Simulation summary

- m-zirconia, Sc_Zr–Ge_Zr center, charge 0, spin 1/2, about C1 symmetry, nucleus: Zr with 7 O at 2.08 to 2.22 Å, 3.17 Å from the atom with the most spin: PBEsol on HSE06 geometries (remark: a lower, rearranged state exists; the isotropic part is numerically unsure by about 3 MHz; the isotropic part lacks core polarization) ⁹¹Zr isotropic hyperfine coupling constant 4.83 MHz